Computed values

Pt<sub>2</sub>Nb<sub>5</sub> (space group I4/mmm, #139); GGA-PBEsol; cell volume per atom: 16.9 A^3/atom
Co<sub>3</sub>FeSc<sub>2</sub> (space group R-3m, #166); r²SCAN (remark: doubtful); cell volume per atom: 13.9 A^3/atom
BeLiNaGeSe<sub>4</sub> (space group I-4, #82), ε_[001] = -0.5%, uniaxial; revTPSS; cell volume per atom: 23.1 A^3/atom
Te<sub>2</sub>O<sub>2</sub>SeS (space group Pm, #6); SevenNet-l3i5+D3(BJ) (machine-learned potential) (remark: doubtful: it relaxed to a cell whose proportions differ from the given one's by over 8%); cell volume per atom: 17.8 A^3/atom
Cd<sub>7</sub>S<sub>5</sub>Se<sub>2</sub> (space group C2/m, #12); MACE-MPA-0 (machine-learned potential); cell volume per atom: 21.7 A^3/atom
Ta8Re (space group I4/mmm); r²SCAN; cell volume per atom: 17.6 A^3/atom
Ni<sub>10</sub>Pd<sub>4</sub>CoFe (space group C2/m, #12); GGA-PBEsol; cell volume per atom: 11.7 A^3/atom
Lu4Pd5In (space group P4/mmm); HSE; cell volume per atom: 19.9 A^3/atom
Co2Pd2Ni3 (space group Cm); MACE-MPA-0 (machine-learned potential); cell volume per atom: 12.4 A^3/atom
Cr6FeCoB4 (space group Amm2); GGA-PBEsol; cell volume per atom: 8.9 A^3/atom
Co<sub>3</sub>CrS<sub>4</sub> (space group P-43m, #215), (001) in-plane biaxial strain of +2%; PET-OMat-S (machine-learned potential); cell volume per atom: 17.6 A^3/atom
Cu<sub>3</sub>Li (space group Pm-3m, #221); optB86b-vdW; cell volume per atom: 11.8 A^3/atom